First-principles data

r2SCAN+rVV10 gives cubic Nb3Ge(111)/orthorhombic TiSi(001) an interface separation energy of 3.80 J/m^2, a smallest cross-interface atomic separation of 2.52 angstrom and a contact potential difference (CPD) of -0.29 eV.